DFT results

GaF3 (gallium fluoride) (R-3c), neutral interstitial hydrogen, F-rich case, periodic cell with 32 atoms
functional: PBEsol
E_form: 2.05 eV

Ni2InTe (Pbcm), neutral tellurium vacancy, 32-atom cell, chemical potentials of the pure elements
functional: MACE-MPA-0 (machine-learned potential)
E_form: 2.46 eV

BaTiNiAs2 (I-4m2), neutral Ni-on-Ti antisite, 25-atom cell, from the pure elements
functional: MS1
remark: doubtful: it includes the strain energy of another functional's geometry
E_form: 1.85 eV

spinel cadmium indium selenide, neutral indium-on-cadmium antisite defect, 28-atom cell, chemical potentials of the pure elements
functional: r2SCAN
E_form: 0.69 eV

YPd2Si (P63/mmc), neutral interstitial palladium, 32-atom cell, chemical potentials of the pure elements
functional: LDA
remark: doubtful: it includes the strain energy of another functional's geometry
E_form: -0.69 eV

Mg9LaSc2 (C2/m), neutral scandium vacancy, 36-atom cell, chemical potentials of the pure elements
functional: PBEsol
E_form: 1.66 eV

Cs2NaTlF6 (Fm-3m), neutral interstitial sodium, 40-atom cell, chemical potentials of the pure elements
functional: r2SCAN
E_form: -0.04 eV

IrNi5 (C2/m), neutral nickel vacancy (site 2 of 3), Ir-rich case, periodic cell with 36 atoms
functional: PET-OMat-S (machine-learned potential)
E_form: 1.52 eV

Ga4P2AsSb (P-4m2), neutral arsenic-on-phosphorus antisite defect, 32-atom cell, chemical potentials of the pure elements
functional: PBEsol
E_form: 0.11 eV

Ga6PAs4Sb (Cm), neutral gallium vacancy (site 1 of 6), 36-atom cell, chemical potentials of the pure elements
functional: OFR2
remark: doubtful: it includes the strain energy of another functional's geometry
E_form: 2.66 eV

Pb2Sn2S3Te (P-1), neutral sulfur vacancy (next to 2 Pb and 4 Sn), 32-atom cell, chemical potentials of the pure elements
functional: BEEF-vdW
remark: doubtful: it includes the strain energy of another functional's geometry
E_form: 2.24 eV

Si5C (Cmc21), neutral carbon vacancy, C-rich case, periodic cell with 60 atoms
functional: PET-MAD-S 1.6 (machine-learned potential)
E_form: 0.50 eV